First-principles data

Q: What does r²SCAN give for RbYHg2F8 in C2/m?
A: The effective mass of holes in the [10−1] direction is 2.7 m_0, the hole effective mass along b is 17 m_0 and the hole effective mass along a direction 21° from [101] is 18 m_0.

Task: estimate the r²SCAN result for Ni12Cu3Zn in P4/mmm.
Answer: formation energy from the elements 0.0 eV per atom

Q: What does r2SCAN+rVV10 shifted to the HSE06 gap give for C2H9NO6P2 in P-1?
A: The E_onset (direct absorption, α = 1/μm) is 7.94 eV, the calculated absorption edge offset above E_g is 0.41 eV, the E_onset (direct absorption, α = 10/μm) is 8.69 eV, the direct absorption coefficient at 589 nm is 0.00 per μm and the ideal solar cell efficiency for a 0.5 μm thick absorber with direct absorption only is 0.0 %.

Task: estimate the r²SCAN result for LaAg4ZnAl2 in R-3m.
Answer: lanthanum 5d occupation number per atom 2.2, DOS-weighted average of E − E_F over occupied La 5d states -1.72 eV, lanthanum 4f occupation number per atom 0.1, DOS-weighted average of E − E_F over occupied La 4f states -1.76 eV, silver 4d occupation number per atom 9.8 and DOS-weighted average of E − E_F over occupied Ag 4d states -5.42 eV

Task: estimate the r²SCAN result for Mg8Ni2Pd in C2/m.
Answer: bulk modulus B_0 54 GPa

Task: estimate the r2SCAN+rVV10 result for Rb2CoPd2S4 in Fmmm.
Answer: rubidium 4p occupation number per atom 6.0, barycentre of the filled part of the Rb 4p band referenced to the valence band edge E_v -11.59 eV, cobalt 3d occupation number per atom 7.7, barycentre of the filled part of the Co 3d band referenced to the valence band edge E_v -1.91 eV, palladium 4d occupation number per atom 8.9 and barycentre of the filled part of the Pd 4d band referenced to the valence band edge E_v -3.21 eV

Q: What does r2SCAN+rVV10 give for C12H12Cl4N2O2Pu in P-1?
A: The magnetic moment per atom is 0.1 μB per atom.

Task: estimate the r²SCAN result for Nb3Rh2Au in P4/mmm.
Answer: d_NN(Nb–Rh) 2.76 angstrom and NN Au–Au separation 2.84 angstrom

Task: estimate the r²SCAN result for MgNi4P2 in P42/mnm.
Answer: electric field gradient V_zz at Mg -1.22 ×10²¹ V/m², (V_xx − V_yy)/V_zz at the Mg site 0.88, modulus of the magnesium nuclear quadrupole coupling e²Qq/h 5.87 MHz, highest NQR transition frequency for Mg 1.59 MHz, electric field gradient V_zz at Ni -2.23 ×10²¹ V/m² and (V_xx − V_yy)/V_zz at the Ni site 0.09

Task: estimate the r²SCAN result for Ca3MgRh8 in R3m.
Answer: unscreened free-electron (Drude) plasma energy 4.46 eV, smallest principal value of unscreened ħω_p 4.28 eV, position of the lowest plasmon resonance 9.83 eV, localized surface plasmon resonance quality factor −ε_1/ε_2 at 633 nm 1.0, α_s (opaque sample) 29 % and luminous transmittance T_lum for a 10 nm thin film 24 %

Q: What does r2SCAN+rVV10 give for Ba7SrPd3 in Cm?
A: The barium 5d density of states at the Fermi energy per eV per barium atom is 0.51, the strontium 4d density of states at the Fermi energy per eV per strontium atom is 0.29 and the palladium 4d density of states at the Fermi energy per eV per palladium atom is 0.030.

Task: estimate the r²SCAN result for Ca3Ga4Ge4 in C2/m.
Answer: colour parameter L* 76, CIELAB red-green coordinate a* 2, b* (CIELAB color) -1 and CIE 1976 a,b chroma 2